Computed values

| Formula | Space group | Case | Functional | Result |
|---|---|---|---|---|
| Ir2MgK3O9 | P63/mmc | - | r2SCAN | principal component of the electric field gradient at the iridium site -14.8 ×10²¹ V/m²; EFG asymmetry parameter η at the Ir site 0.15 |
| Y2Sr3Ge3O12 | Ia-3d | 300 K | r2SCAN | cubic-to-harmonic force ratio in percent at classical thermal displacements 16; percentage share of four-phonon interactions in the scattering of heat-conducting phonons 4; percent of lattice heat conduction due to interband phonon tunneling 19 |
| AgBaSb | P63/mmc | Mn_Ag | r2SCAN+rVV10 with HSE06 band edges | (+/0) CTL above the VBM 0.20 eV; donor ionization energy (+/0) 0.30 eV |
| ZrFe2/6H-SiC(000-1) | - | - | r2SCAN | areal energy density of the interface 0.66 J m-2 |
| ZnAuZr2 | P4/mmm | - | r2SCAN | magnitude of e²qQ/h at the Au site 231 MHz; highest Au NQR frequency 116 MHz |
| AgAuZn3 | Cmcm | - | r2SCAN | principal component of the electric field gradient at the gold site -16.8 ×10²¹ V/m²; EFG asymmetry parameter η at the Au site 0.57; magnitude of e²qQ/h at the Au site 222 MHz; highest Au NQR frequency 117 MHz |
| Au4Ag4Pd | I4/mmm | - | r2SCAN | principal component of the electric field gradient at the gold site -5.25 ×10²¹ V/m²; EFG asymmetry parameter η at the Au site 0.42; magnitude of e²qQ/h at the Au site 69.4 MHz; highest Au NQR frequency 35.7 MHz |
| CdGa4As4S | R3m | holes | HSE06 with spin–orbit coupling | maximum power factor divided by relaxation time at room temperature 3.7 ×10¹⁰ W/(m K² s); maximum power factor divided by relaxation time at 600 K 13 ×10¹⁰ W/(m K² s); maximum power factor divided by relaxation time at 900 K 25 ×10¹⁰ W/(m K² s) |